## amorphous Ga-Zn oxide (Ga:Zn = 2:1), Zn atom (neighbours O at 1.93, 1.94, 2.21 and 2.34 Å; H at 1.75 Å; nearest metal Ga at 2.85 Å; 1.75 Å from the defect) at an O vacancy holding two H (charge +1; as H2; the missing O was bonded to 2 Ga and 2 Zn; nearest metals Ga at 2.2 Å, Ga at 2.3 Å, Zn at 2.3 Å, Zn at 2.4 Å and Zn at 3.4 Å)
LAK on r2SCAN geometries results
remark: not checked against measurements; a learned potential made the glass; the isotropic part lacks core polarization; this form is never the stable one in HSE06
isotropic ⁶⁷Zn hyperfine coupling constant: 177 MHz
⁶⁷Zn HFC tensor principal value of least magnitude: 167 MHz
intermediate-magnitude principal value of the ⁶⁷Zn hyperfine tensor: 172 MHz
⁶⁷Zn HFC tensor principal value of greatest magnitude: 191 MHz

## amorphous Ga-Zn oxide (Ga:Zn = 1:5), Zn atom (neighbours O at 1.86 and 1.94 Å; H at 1.65 Å; nearest metal Ga at 2.68 Å; 1.58 Å from the defect) at an O vacancy holding one H (charge 0; as H on metal; the missing O was bonded to 1 Ga and 3 Zn; nearest metals Zn at 1.6 Å, Ga at 1.9 Å, Zn at 2.3 Å, Zn at 2.3 Å and Ga at 3.2 Å)
r2SCAN results
remark: not checked against measurements; a learned potential made the glass; it may ionize in a larger cell; the isotropic part lacks core polarization; this form is never the stable one in HSE06
isotropic ⁶⁷Zn hyperfine coupling constant: -37.2 MHz
⁶⁷Zn HFC tensor principal value of least magnitude: -30.5 MHz
intermediate-magnitude principal value of the ⁶⁷Zn hyperfine tensor: -35.8 MHz
⁶⁷Zn HFC tensor principal value of greatest magnitude: -45.5 MHz

## amorphous In-Ga-Zn oxide (In:Ga:Zn = 1:2:1), Zn atom (neighbours O at 1.90, 1.93, 2.01 and 2.13 Å; nearest metal Ga at 2.96 Å; 6.19 Å from the defect) at an O vacancy holding one H (charge 0; as H on metal; the missing O was bonded to 1 In and 2 Ga; nearest metals Ga at 1.8 Å, Ga at 2.3 Å, Ga at 3.1 Å, In at 3.4 Å and Ga at 3.5 Å)
HSE06 on r2SCAN geometries results
remark: not checked against measurements; a learned potential made the glass; the isotropic part lacks core polarization; this form is never the stable one in HSE06
isotropic ⁶⁷Zn hyperfine coupling constant: 11.4 MHz
⁶⁷Zn HFC tensor principal value of least magnitude: 10.4 MHz
intermediate-magnitude principal value of the ⁶⁷Zn hyperfine tensor: 10.9 MHz
⁶⁷Zn HFC tensor principal value of greatest magnitude: 12.9 MHz

## non-crystalline In–Ga–Zn oxide with [In]:[Ga]:[Zn] = 1:3:6, Zn atom (neighbours O at 1.90, 1.96 and 1.98 Å; nearest metal Zn at 2.69 Å; 1.9 Å from the defect) at an O vacancy holding one H (charge 0; as H on metal; the missing O was bonded to 1 Ga and 3 Zn; nearest metals Zn at 1.5 Å, Zn at 1.9 Å, Zn at 2.3 Å, Ga at 2.5 Å and In at 3.6 Å)
r2SCAN results
remark: not checked against measurements; a learned potential made the glass; it may ionize in a larger cell; the isotropic part lacks core polarization; this form is never the stable one in HSE06
isotropic ⁶⁷Zn hyperfine coupling constant: 237 MHz
⁶⁷Zn HFC tensor principal value of least magnitude: 224 MHz
intermediate-magnitude principal value of the ⁶⁷Zn hyperfine tensor: 228 MHz
⁶⁷Zn HFC tensor principal value of greatest magnitude: 260 MHz

## non-crystalline In–Ga–Zn oxide with [In]:[Ga]:[Zn] = 1:1:4, Zn atom (neighbours O at 1.88, 1.92, 1.97 and 2.10 Å; nearest metal Zn at 2.70 Å; 6.42 Å from the defect) at an O vacancy holding one H (charge 0; as H on metal; the missing O was bonded to 1 In and 2 Zn; nearest metals Zn at 1.6 Å, In at 2.1 Å, In at 2.5 Å, Ga at 3.0 Å and Zn at 3.0 Å)
HSE06 on r2SCAN geometries results
remark: not checked against measurements; a learned potential made the glass; the isotropic part lacks core polarization; this form is never the stable one in HSE06
isotropic ⁶⁷Zn hyperfine coupling constant: 6.2 MHz
⁶⁷Zn HFC tensor principal value of least magnitude: 5.5 MHz
intermediate-magnitude principal value of the ⁶⁷Zn hyperfine tensor: 5.7 MHz
⁶⁷Zn HFC tensor principal value of greatest magnitude: 7.2 MHz

## amorphous InZnO_x (In/Zn = 1/3), Zn atom (neighbours O at 1.96, 1.97 and 2.10 Å; nearest metal In at 2.96 Å; 5.23 Å from the defect) at an O vacancy holding one H (charge 0; as H on metal; the missing O was bonded to 2 In and 2 Zn; nearest metals In at 2.0 Å, Zn at 2.1 Å, Zn at 2.3 Å, In at 2.6 Å and Zn at 2.7 Å)
r2SCAN results
remark: not checked against measurements; a learned potential made the glass; it may ionize in a larger cell; the isotropic part lacks core polarization; this form is never the stable one in HSE06
isotropic ⁶⁷Zn hyperfine coupling constant: 221 MHz
⁶⁷Zn HFC tensor principal value of least magnitude: 213 MHz
intermediate-magnitude principal value of the ⁶⁷Zn hyperfine tensor: 216 MHz
⁶⁷Zn HFC tensor principal value of greatest magnitude: 234 MHz

## glassy InGaZnO4, Zn atom (neighbours O at 1.91, 1.97, 1.98 and 2.02 Å; nearest metal Zn at 2.98 Å; 3.57 Å from the defect) at an O vacancy holding one H (charge 0; as H on metal; the missing O was bonded to 2 Ga and 2 Zn; nearest metals Zn at 1.7 Å, Zn at 2.0 Å, Ga at 2.2 Å, Ga at 2.4 Å and Zn at 3.4 Å)
LAK on r2SCAN geometries results
remark: not checked against measurements; a learned potential made the glass; the isotropic part lacks core polarization; this form is never the stable one in HSE06
isotropic ⁶⁷Zn hyperfine coupling constant: 12.5 MHz
⁶⁷Zn HFC tensor principal value of least magnitude: 11.1 MHz
intermediate-magnitude principal value of the ⁶⁷Zn hyperfine tensor: 11.7 MHz
⁶⁷Zn HFC tensor principal value of greatest magnitude: 14.6 MHz